crystal	space group	method	theoretical energy band gap [eV]	lab value
orthorhombic SrAl2F8	Cmmm, orthorhombic	HSE06	9.38	-
tetragonal HfCr6Te	P4/mmm, tetragonal	r2SCAN+rVV10	0.00	-
monoclinic K3NaAg4(NO3)4F4	Pm, monoclinic	HSE06	3.35	-
trigonal ordered Sc0.4Ga0.6N	P3m1, trigonal	r²SCAN	0.00	-
tetragonal CoBe2	I4/mmm, tetragonal	r²SCAN	0.00	-
B1 ZnO	-	r2SCAN+U	1.57	ZnO (wurtzite, P63mc): band gap = 3.2 eV
rhombohedral MgHfSe3	R-3, rhombohedral	DD-r2SCANH with spin-orbit coupling	2.12	-
Hf3Te	C2/m	r²SCAN	0.00	-
triclinic NiP2Se7	P-1, triclinic	r2SCAN+rVV10	0.67	-
trigonal Ge2RuO6	P-31m, trigonal	r²SCAN	0.00	-
ZrTiWS7	P-1	r2SCAN+rVV10	0.00	-
tetragonal Fe9Si	P4/mmm, tetragonal	r²SCAN	0.00	-